Computed values

Cr at the Mo/TiN coincidence phase boundary, (110) plane of Mo against the Ti-terminated (111) plane of TiN (area per solute 0.98 nm², supercell with 14:13 surface cells, rotation angle 0.8°, in-plane strains in TiN of 0.2% and -2.7%) was studied in PBEsol (remark: the same calculation in r2SCAN missed its lab check; an idealized interface, with no sites tried inside the TiN), where its change in ideal work of separation per segregant atom, Rice-Wang thermodynamic model, segregant on the Mo fracture surface (negative if embrittling) equals 0.12 eV.
Within RPBE, substitutional Mg on the Al sublattice at the Σ5 (310)/[001] STGB in θ-CuAl₂ (one segregated atom for every 0.91 nm² of boundary) (remark: not checked against measurements) is found to have a ΔW_sep per solute atom (Rice-Wang), as-cleaved solute site, negative for embrittlement of 0.12 eV.
Within r²SCAN, Cl substituted for Al at the metastable coincidence heterointerface between Al-terminated (001)-oriented θ-CuAl₂ and N-terminated (0001)-oriented WC-prototype TaN (interfacial solute density of one atom per 1.08 nm², 3:15 surface cells in coincidence at 15°, TaN side strained by 0.1% and -3.7%) (remark: this method missed its lab check; an idealized interface, with no sites tried inside the TaN; the clean interface may be only metastable; may depend strongly on the coverage; a lower structure may exist; the fracture surfaces are metastable; a lower, rearranged form isn't counted; the conductor would break within itself first) is found to have a solute-induced change in the work of separation per solute atom in the Rice-Wang model, solute on the CuAl₂ side after fracture (negative = embrittling) of -2.61 eV and a change in ideal work of separation per unit area on solute segregation, solute remaining on the CuAl₂ surface of -0.39 J/m^2.
Within r²SCAN, Ir at the [11̄0] Σ19 (116) symmetric tilt grain boundary in bcc Mo (one segregated atom for every 0.61 nm² of boundary) (remark: only its sign was checked against measurements) is found to have a ΔW_sep per solute atom (Rice-Wang), as-cleaved solute site, negative for embrittlement of 0.34 eV and a ΔW_sep (solute at its as-cleaved surface site) of 0.09 J/m^2.
Within PBEsol, boron at a Σ = 7 (111) twist boundary in an fcc copper bicrystal (one segregated atom for every 1.16 nm² of boundary) (remark: only its sign in r2SCAN was checked against measurements) is found to have a Rice-Wang change in work of separation per solute atom, solute at its most stable site on either fracture surface (negative if embrittling) of 0.27 eV.
Pd at the Rh(111)/β-Si₃N₄(0001) coincidence interface (area per solute 1.56 nm², supercell with 25:3 surface cells, rotation angle 30°, in-plane strains in Si₃N₄ of 2% and 2%) was studied in r²SCAN (remark: this method missed its lab check; an idealized interface, with no sites tried inside the Si3N4; the host has moments that may be an artifact; the fracture surfaces are metastable), where its change in ideal work of separation per segregant atom, Rice-Wang thermodynamic model, segregant on the Rh fracture surface (negative if embrittling) equals 0.06 eV and its solute-induced change in work of separation, with the solute on the Rh side after fracture equals 0.01 J/m^2.
Within PBEsol, Al-site Mn at the Σ11 (113) symmetric grain boundary ([11̄0] tilt axis) of L12-type Al₃Sc (one segregated atom for every 1.11 nm² of boundary) (remark: not checked against measurements) is found to have a Rice-Wang change in work of separation per solute atom, solute at its most stable site on either fracture surface (negative if embrittling) of 0.33 eV.
the Ag_Ti substitutional defect at the (113) twin boundary in C54-type TiSi₂ (one solute atom per 0.72 nm², Miller indices for the setting with short a, intermediate b and long c) was studied in PBEsol (remark: not checked against measurements; may depend strongly on the coverage; the fracture surfaces are metastable), where its Rice-Wang change in work of separation per solute atom, solute at its most stable site on either fracture surface (negative if embrittling) equals -1.08 eV.
Within RPBE, Ru-site Co at the coincidence interface of RuAl(110) on O-terminated α-quartz SiO₂(0001) (area per solute 1.26 nm², supercell with 10:6 surface cells, rotation angle 0°, in-plane strains in SiO₂ of 1.1% and -1%) (remark: the same calculation in r2SCAN missed its lab check; an idealized interface, with no sites tried inside the SiO2; the partner has distorted; the host has moments that may be an artifact; the interface was relaxed in a higher electronic state; the conductor would break within itself first; the fracture surfaces are metastable; the bare oxygen-rich face may have a lower form) is found to have a solute-induced change in the work of separation per solute atom in the Rice-Wang model, solute on the RuAl side after fracture (negative = embrittling) of 0.71 eV.
Within r²SCAN, Mn-for-Al substitution at the CSL interface of NiAl(110) and WC-type TaN(0001) (Ta-terminated) (area per solute 1.51 nm², supercell with 13:20 surface cells, rotation angle 16.1°, in-plane strains in TaN of 1.5% and -0.6%) (remark: this method missed its lab check; an idealized interface, with no sites tried inside the TaN; the host has moments that may be an artifact; the conductor would break within itself first) is found to have a solute-induced change in the work of separation per solute atom in the Rice-Wang model, solute on the NiAl side after fracture (negative = embrittling) of 0.27 eV and a change in ideal work of separation per unit area on solute segregation, solute remaining on the NiAl surface of 0.03 J/m^2.
Mn incorporated on the Si sublattice where Si-terminated CoSi₂(111) meets Ru(0001) in a coincidence lattice (one solute per 0.86 nm² of interface, lattice-matched at 7:13 surface cells with a 5.2° twist, mismatch strain of 2% and 2% taken up by Ru) was studied in r²SCAN (remark: this method missed its lab check; an idealized interface, with no sites tried inside the Ru; the conductor would break within itself first), where its solute-induced change in the work of separation per solute atom in the Rice-Wang model, solute on the CoSi₂ side after fracture (negative = embrittling) equals -0.41 eV and its change in ideal work of separation per unit area on solute segregation, solute remaining on the CoSi₂ surface equals -0.08 J/m^2.
substitutional Ru on the Ni sublattice at the Σ5 (310)/[001] STGB in fluorite NiSi₂ (one segregated atom for every 0.92 nm² of boundary) was studied in RPBE (remark: not checked against measurements; the fracture surfaces are metastable; the cut leaves faces that lie above the crystal's plain ones), where its Rice-Wang change in work of separation per solute atom, solute at its most stable site on either fracture surface (negative if embrittling) equals 0.23 eV.
Within PBEsol, the Σ3 (111)[11̄0] symmetric tilt CSL boundary in CsCl-type IrAl with Al substituted by Zn (one segregated atom for every 0.62 nm² of boundary) (remark: not checked against measurements; the fracture surfaces are metastable) is found to have a Rice-Wang change in work of separation per solute atom, solute at its most stable site on either fracture surface (negative if embrittling) of -0.01 eV.
interstitial O in the Σ11 (113)[11̄0] symmetric tilt GB of CaF2-structured CoSi₂ (one segregated atom for every 0.94 nm² of boundary) was studied in RPBE (remark: not checked against measurements; it's nearly two separate defects in one place; on the faces it's nearly two separate defects; the fracture surfaces are metastable), where its ΔW_sep per solute atom (Rice-Wang), as-cleaved solute site, negative for embrittlement equals -1.34 eV.
Within RPBE, Pt at the Ru/TiN coincidence phase boundary, (0001) plane of Ru against the Ti-terminated (111) plane of TiN (area per solute 1.01 nm², supercell with 16:13 surface cells, rotation angle 13.9°, in-plane strains in TiN of 0.3% and 0.3%) (remark: the same calculation in r2SCAN missed its lab check; an idealized interface, with no sites tried inside the TiN; the conductor would break within itself first) is found to have a solute-induced change in the work of separation per solute atom in the Rice-Wang model, solute on the TiN side after fracture (negative = embrittling) of -0.68 eV.
W replacing Ni at the (101) twin boundary in NiSi with the MnP structure (one segregated atom for every 1.01 nm² of boundary) was studied in RPBE (remark: not checked against measurements; the fracture surfaces are metastable), where its Rice-Wang change in work of separation per solute atom, solute at its most stable site on either fracture surface (negative if embrittling) equals -0.86 eV.
Within PBEsol, Cl substituting for N at the Σ5 (210)[001] symmetric tilt grain boundary in rock-salt TiN (one segregated atom for every 0.80 nm² of boundary) (remark: not checked against measurements) is found to have a Rice-Wang change in work of separation per solute atom, solute at its most stable site on either fracture surface (negative if embrittling) of -2.28 eV.
Si-site Sb at the coincidence heterointerface of NiSi₂(111) and cubic (3C) SiC(111) with both surfaces terminated by Si (area per solute 1.13 nm², supercell with 9:13 surface cells, rotation angle 13.9°, in-plane strains in SiC of 2.9% and 2.9%) was studied in r²SCAN (remark: this method missed its lab check; an idealized interface, with no sites tried inside the SiC; the conductor would break within itself first; includes a transfer of charge that parted faces wouldn't have), where its solute-induced change in the work of separation per solute atom in the Rice-Wang model, solute on the SiC side after fracture (negative = embrittling) equals -2.65 eV and its change in ideal work of separation per unit area on solute segregation, solute remaining on the SiC surface equals -0.38 J/m^2.
Within r²SCAN, W-segregated Rh(111)/wz-AlN(0001̄) coincidence interface, N-terminated (area per solute 0.75 nm², supercell with 4:3 surface cells, rotation angle 30°, in-plane strains in AlN of -0.1% and -0.1%) (remark: this method missed its lab check; an idealized interface, with no sites tried inside the AlN) is found to have a change in ideal work of separation per segregant atom, Rice-Wang thermodynamic model, segregant on the Rh fracture surface (negative if embrittling) of -0.10 eV and a solute-induced change in work of separation, with the solute on the Rh side after fracture of -0.02 J/m^2.
Si at the Ta-terminated Cu(111)/B1-TaN(111) coincidence interface (area per solute 0.72 nm², supercell with 13:9 surface cells, rotation angle 13.9°, in-plane strains in TaN of -2.3% and -2.3%) was studied in r²SCAN (remark: this method missed its lab check; an idealized interface, with no sites tried inside the TaN; the partner has distorted; the conductor would break within itself first), where its solute-induced change in the work of separation per solute atom in the Rice-Wang model, solute on the TaN side after fracture (negative = embrittling) equals 0.05 eV and its change in ideal work of separation per unit area on solute segregation, solute remaining on the TaN surface equals 0.01 J/m^2.
Within r²SCAN, fcc Ir Σ5 (001) twist grain boundary containing Ag (one segregated atom for every 0.74 nm² of boundary) (remark: only its sign was checked against measurements) is found to have a ΔW_sep per solute atom (Rice-Wang), as-cleaved solute site, negative for embrittlement of -0.90 eV and a ΔW_sep (solute at its as-cleaved surface site) of -0.20 J/m^2.
Within r²SCAN, Si at the coincidence interface of Rh(111) with TiN(001) (one solute atom per 1.00 nm², matched at 16:11 surface cells, rotated by 4.3°, TiN strained by 2.4% and -0.8%) (remark: this method missed its lab check; an idealized interface, with no sites tried inside the TiN; the host has moments that may be an artifact) is found to have a solute-induced change in the work of separation per solute atom in the Rice-Wang model, solute on the TiN side after fracture (negative = embrittling) of 2.39 eV and a change in ideal work of separation per unit area on solute segregation, solute remaining on the TiN surface of 0.38 J/m^2.
Si at the coherently matched interface of an h-BN bilayer with Cu(111) (area per solute 0.66 nm², supercell with 1:1 surface cells, rotation angle 0°, in-plane strains in BN of 0.7% and 0.7%) was studied in RPBE+D4 (remark: the same calculation in r2SCAN missed its lab check; an idealized interface, with no sites tried inside the BN), where its change in ideal work of separation per segregant atom, Rice-Wang thermodynamic model, segregant on the Cu fracture surface (negative if embrittling) equals -0.08 eV.
Within RPBE, Si-site Sb at the commensurate B20 CoSi(001)/TiN(111) heterointerface, N-terminated on the TiN side (area per solute 1.15 nm², supercell with 6:15 surface cells, rotation angle 0°, in-plane strains in TiN of 1.5% and -2.4%) (remark: the same calculation in r2SCAN missed its lab check; an idealized interface, with no sites tried inside the TiN; the host has moments that may be an artifact; the interface was relaxed in a higher electronic state) is found to have a solute-induced change in the work of separation per solute atom in the Rice-Wang model, solute on the TiN side after fracture (negative = embrittling) of -0.03 eV.
Within RPBE, Ag on Cu sites at the coincidence-matched interface of TiN(001) with Al-terminated θ-CuAl₂(001) (area per solute 0.72 nm², supercell with 1:4 surface cells, rotation angle 0°, in-plane strains in TiN of 0.3% and 0.3%) (remark: the same calculation in r2SCAN missed its lab check; an idealized interface, with no sites tried inside the TiN) is found to have a solute-induced change in the work of separation per solute atom in the Rice-Wang model, solute on the TiN side after fracture (negative = embrittling) of 1.62 eV.
Within r²SCAN, Re solute at the Cu(111)∥bcc-Ta(110) CSL interface (one solute per 0.78 nm² of interface, lattice-matched at 14:10 surface cells with a 10.2° twist, mismatch strain of 3.1% and -2.7% taken up by Ta) (remark: this method missed its lab check; an idealized interface, with no sites tried inside the Ta; the conductor would break within itself first) is found to have a change in ideal work of separation per segregant atom, Rice-Wang thermodynamic model, segregant on the Cu fracture surface (negative if embrittling) of 1.51 eV and a solute-induced change in work of separation, with the solute on the Cu side after fracture of 0.31 J/m^2.
P on the Mo site at the tetragonal MoSi₂(110)/Ti(0001) coincidence interface (one solute per 0.71 nm² of interface, lattice-matched at 4:9 surface cells with a 0.1° twist, mismatch strain of 2.8% and 2.5% taken up by Ti) was studied in r²SCAN (remark: this method missed its lab check; an idealized interface, with no sites tried inside the Ti; the conductor would break within itself first), where its solute-induced change in the work of separation per solute atom in the Rice-Wang model, solute on the MoSi₂ side after fracture (negative = embrittling) equals 0.79 eV and its change in ideal work of separation per unit area on solute segregation, solute remaining on the MoSi₂ surface equals 0.18 J/m^2.
Within RPBE, silicon at the Σ5 (310)[001] symmetric tilt grain boundary in bcc tantalum (one segregated atom for every 1.04 nm² of boundary) (remark: only its sign in r2SCAN was checked against measurements; the cut leaves faces that lie above the crystal's plain ones) is found to have a Rice-Wang change in work of separation per solute atom, solute at its most stable site on either fracture surface (negative if embrittling) of -0.63 eV.
fcc Rh symmetric tilt Σ5 (210)/[001] GB with In solute (one segregated atom for every 0.81 nm² of boundary) was studied in r²SCAN (remark: only its sign was checked against measurements; the host has moments that may be an artifact), where its Rice-Wang change in work of separation per solute atom, solute at its most stable site on either fracture surface (negative if embrittling) equals -0.95 eV and its change in work of separation per unit area (solute at its most stable site on either fracture surface) equals -0.19 J/m^2.
CoSi₂(111) (Si-terminated)/WC-type TaN(0001) (N-terminated) CSL interface with Ti in place of Co (area per solute 0.86 nm², supercell with 7:12 surface cells, rotation angle 10.9°, in-plane strains in TaN of -2.2% and -2.2%) was studied in RPBE (remark: the same calculation in r2SCAN missed its lab check; an idealized interface, with no sites tried inside the TaN; a lower structure may exist; the clean interface may be only metastable; the conductor would break within itself first; the fracture surfaces are metastable), where its solute-induced change in the work of separation per solute atom in the Rice-Wang model, solute on the TaN side after fracture (negative = embrittling) equals -0.75 eV.
Within PBEsol, sulfur at the Σ5 (210)[001] symmetric tilt grain boundary in bcc tungsten (one segregated atom for every 0.90 nm² of boundary) (remark: only its sign in r2SCAN was checked against measurements) is found to have a Rice-Wang change in work of separation per solute atom, solute at its most stable site on either fracture surface (negative if embrittling) of -2.46 eV.
Co substituting for Ti at the coincidence interface of C54 TiSi₂(001) with Ta-terminated WC-type TaN(0001) (1.38 nm² per solute atom, 7:19 coincidence of surface unit cells, 4.2° in-plane rotation, strain in TaN of -1.2% and -1.8%, a-axis shortest and c-axis longest) was studied in RPBE (remark: the same calculation in r2SCAN missed its lab check; an idealized interface, with no sites tried inside the TaN; may depend strongly on the coverage; the fracture surfaces are metastable; the conductor would break within itself first), where its solute-induced change in the work of separation per solute atom in the Rice-Wang model, solute on the TaN side after fracture (negative = embrittling) equals 0.92 eV.